Simulation summary

BaMgPt2In [I-4m2, No. 119]
functional: r²SCAN
formation energy from the elements: -0.8 eV/atom

Sc8AsPBi6 [Immm]
functional: GGA-PBEsol
formation energy from the elements: -0.9 eV/atom

BaCaMg2Bi4 [Imma]
functional: SevenNet-0 (machine-learned potential)
formation energy from the elements: -0.6 eV/atom

CaNiAsN [P4/nmm]
functional: HSE
remark: doubtful: it includes the strain energy of another functional's geometry
formation energy from the elements: -0.7 eV/atom

HfZr2Ti4N7 [R3m, No. 160]
functional: r²SCAN+SOC
remark: doubtful: it includes the strain energy of another functional's geometry
formation energy from the elements: -1.9 eV/atom

Nb6AlGaC2 [Amm2, No. 38]
functional: LDA
remark: doubtful: it includes the strain energy of another functional's geometry
formation energy from the elements: -0.5 eV/atom

TaWMo [I4mm, No. 107]
functional: WC
remark: doubtful: it includes the strain energy of another functional's geometry
formation energy from the elements: -0.1 eV/atom

Bi3Se4 [R-3m, No. 166], free-standing 2D crystal, 1 layer
functional: LDA
formation energy from the elements: -0.2 eV/atom

V5PtC2 [Immm, No. 71]
functional: MACE-MPA-0 (machine-learned potential)
formation energy from the elements: -0.5 eV/atom

Cu2MoO5 [C2/m, No. 12]
functional: vdW-DF-C09
remark: doubtful: it includes the strain energy of another functional's geometry
formation energy from the elements: -1.3 eV/atom

BaRhCu2 [R-3m]
functional: PET-OMAD-S (machine-learned potential)
formation energy from the elements: 0.0 eV/atom

tetragonal dichromium boride
functional: PET-OMat-S (machine-learned potential)
formation energy from the elements: -0.4 eV/atom

La3Pt4Ge2 [C2/m]
functional: vdW-DF-cx
remark: doubtful: it includes the strain energy of another functional's geometry
formation energy from the elements: -1.0 eV/atom

CaMgSn2O6 [R3, No. 146]
functional: GGA-PBEsol
formation energy from the elements: -2.2 eV/atom

Cu4InSn2Bi [Pmm2, No. 25]
functional: r²SCAN
formation energy from the elements: 0.0 eV/atom

SrMg3C8 [Cm, No. 8]
functional: RPA@r²SCAN
formation energy from the elements: 0.2 eV/atom

Ca2GeO4 [Fddd]
functional: SevenNet-0 (machine-learned potential)
formation energy from the elements: -2.6 eV/atom

ZrP2O6F2 [P-3m1, No. 164]
functional: rev-vdW-DF2
formation energy from the elements: -2.9 eV/atom

Mo6CoRh [Pm-3, No. 200]
functional: HSE
remark: doubtful: it includes the strain energy of another functional's geometry
formation energy from the elements: 0.1 eV/atom

NbW8 [I4/mmm, No. 139]
functional: BEEF-vdW
remark: doubtful: it includes the strain energy of another functional's geometry
formation energy from the elements: 0.0 eV/atom

Ni3Pt5Pd6Al2 [C2, No. 5]
functional: HSE
remark: doubtful: it includes the strain energy of another functional's geometry
formation energy from the elements: -0.5 eV/atom

TiVAs [P4/nmm, No. 129]
functional: r²SCAN
formation energy from the elements: -0.9 eV/atom

Nb4Fe2NiPtSn4 [I-4, No. 82]
functional: r²SCAN+rVV10
formation energy from the elements: -0.3 eV/atom

Cd2GeAs4 [Pnma, No. 62]
functional: optPBE-vdW
remark: doubtful: it includes the strain energy of another functional's geometry
formation energy from the elements: -0.1 eV/atom

La3Ni3Ge2 [Cmcm]
functional: r²SCAN+rVV10
formation energy from the elements: -0.6 eV/atom

Fe4PdPt4 [I4/mmm]
functional: r²SCAN
remark: doubtful: the cell's symmetry or starting geometry may have kept it from a lower structure
formation energy from the elements: -0.2 eV/atom

Ba4CuAu3As4 [Imm2, No. 44]
functional: MACE-MPA-0 (machine-learned potential)
formation energy from the elements: -0.9 eV/atom

Ag2AsSe3 [Imm2, No. 44]
functional: r²SCAN+SOC
remark: doubtful: it includes the strain energy of another functional's geometry
formation energy from the elements: -0.1 eV/atom

La2H4BrCl [P2/m]
functional: rev-vdW-DF2
formation energy from the elements: -1.3 eV/atom

Ti2CrRh [P4/mmm]
functional: GGA-PBEsol
formation energy from the elements: -0.5 eV/atom

Zr3Ni4BiAsSb2 [I222, No. 23]
functional: LDA
remark: doubtful: it includes the strain energy of another functional's geometry
formation energy from the elements: -0.5 eV/atom

AlB2PAs2 [Imm2, No. 44]
functional: PET-OMat-S+D3(BJ) (machine-learned potential)
formation energy from the elements: -0.1 eV/atom